Task: estimate the LAK result for Zr2TiGeO8 (Cm) (at 10 GPa) (remark: doubtful).
Answer: hole mass (harmonic mean over directions) 7.339 m_e

Q: What does rev-vdW-DF2 give for Ge2SSe (Pmn21) (-1.6% biaxial strain in the (010) plane)?
A: The hole mass (harmonic mean over directions) is 0.247 m_e, the energy relative to the unstrained cell is 3.854 meV/atom and the mean in-plane stress, positive in tension is -1.739 GPa.

Q: What does rev-vdW-DF2 give for CdSn2GeO4 (Cm) (at 3 GPa)?
A: The hole mass (harmonic mean over directions) is 1.470 m_e.

Task: estimate the GGA-PBE result for MgCaO2 (R-3m) (-2% biaxial strain in the (11-20) plane).
Answer: hole mass (harmonic mean over directions) 0.905 m_e, energy relative to the unstrained cell 8.059 meV/atom and mean in-plane stress, positive in tension -5.638 GPa

Q: What does PBE+D3(BJ) give for Mg3H4O5 (P-3m1) (+2.4% uniaxial strain along [1-100], other dimensions held)?
A: The hole mass (harmonic mean over directions) is 1.242 m_e, the energy relative to the unstrained cell is 2.320 meV/atom and the uniaxial stress, positive in tension is 4.282 GPa.

Task: estimate the GLLB-SC result for CdZn3Te4 (Cm) (-2.25% biaxial strain in the (001) plane).
Answer: hole mass (harmonic mean over directions) 0.223 m_e

Q: What does PBE+D3(BJ) give for CuTe2I (P21/c) (+2.25% shear strain between [001] and [010]) (remark: doubtful: it relaxed to a cell whose proportions differ from the given one's by over 8%)?
A: The hole mass (harmonic mean over directions) is 0.718 m_e, the energy relative to the unstrained cell is 0.723 meV/atom and the shear stress is 0.352 GPa.

Q: What does PBE+D3 give for Sb2SSeTe (R3m) (+0.75% biaxial strain in the (0001) plane)?
A: The hole mass (harmonic mean over directions) is 0.205 m_e, the energy relative to the unstrained cell is 0.771 meV/atom and the mean in-plane stress, positive in tension is 0.617 GPa.

Task: estimate the GGA-PBE result for matlockite PbFCl (remark: doubtful).
Answer: hole mass (harmonic mean over directions) 0.923 m_e

Q: What does r²SCAN give for lithium iodide (LiI) (Fm-3m)?
A: The hole mass (harmonic mean over directions) is 0.825 m_e and the melting point is 553.7 K.
In experiments on it, the melting point is 742 K (cubic).

Task: estimate the GGA-PBE result for tantalum pentoxide (Ta2O5) (Pmmn).
Answer: hole mass (harmonic mean over directions) 2.119 m_e

Q: What does GGA-PBEsol give for BaCd2PAs (P4mm) (remark: doubtful: the gap is so narrow that the bands may be inverted)?
A: The hole mass (harmonic mean over directions) is 0.263 m_e.

Task: estimate the r²SCAN result for Cd3ZnTe2Se2 (Amm2) (-3.6% uniaxial strain along [001], other dimensions held).
Answer: hole mass (harmonic mean over directions) 0.238 m_e, energy relative to the unstrained cell 8.350 meV/atom and uniaxial stress, positive in tension -2.265 GPa

Task: estimate the TPSS result for a two-dimensional structure of CdInAlS4.
Answer: hole mass (harmonic mean over directions) 0.748 m_e

Task: estimate the GGA-PBEsol result for Ga3AlN4 (Pm) (at 16 GPa).
Answer: hole mass (harmonic mean over directions) 0.621 m_e

Task: estimate the GGA-PBEsol result for Al4AsSb3 (Cm) (+0.75% biaxial strain in the (010) plane).
Answer: hole mass (harmonic mean over directions) 0.175 m_e, energy relative to the unstrained cell 1.077 meV/atom and mean in-plane stress, positive in tension 0.860 GPa

Task: estimate the GGA-PBE result for Li2Co3TaO8 (R-3m) (-2% uniaxial strain along [0001]).
Answer: hole mass (harmonic mean over directions) 2.772 m_e

Task: estimate the r²SCAN result for KLaHf2O6 (I-42m).
Answer: hole mass (harmonic mean over directions) 1.285 m_e

Task: estimate the GGA-PBEsol result for RbKNb2O6 (P4/mmm) (+0.8% uniaxial strain along [001]) (remark: doubtful).
Answer: hole mass (harmonic mean over directions) 1.484 m_e

Task: estimate the GGA-PBEsol result for pyrite iron disulfide (Pa-3) (remark: doubtful: the gap is so narrow that the bands may be inverted).
Answer: hole mass (harmonic mean over directions) 1.677 m_e

Task: estimate the LDA result for sulfur diiodide (SI2) (P42/mnm).
Answer: hole mass (harmonic mean over directions) 0.333 m_e

Task: estimate the LDA result for Cs2Pb2ClBr5 (Fmm2) (-2.4% biaxial strain in the (010) plane, other dimensions held).
Answer: hole mass (harmonic mean over directions) 0.206 m_e, energy relative to the unstrained cell 7.959 meV/atom and mean in-plane stress, positive in tension -1.583 GPa

Q: What does mBJ give for GeSi2N4 (Cc) (remark: doubtful)?
A: The hole mass (harmonic mean over directions) is 1.536 m_e.

Task: estimate the mBJ result for Ba2YNbO6 (Fm-3m) (remark: doubtful).
Answer: hole mass (harmonic mean over directions) 1.684 m_e